DFT results

compound, method, remark, Em(Cl_Cu–V_Cu) along [3-2-1] [eV], Em(Cl_Cu–V_Cu) along [14-5] [eV], diffusion barrier of the Cl interstitial or interstitialcy along [3-2-1] [eV], diffusion barrier of the Cl interstitial or interstitialcy along [14-5] [eV]
Cl diffusion along the Σ7 (111) twist grain boundary in fcc Cu, r²SCAN, this method missed its lab check, 1.29, 1.29, 0.61, 0.61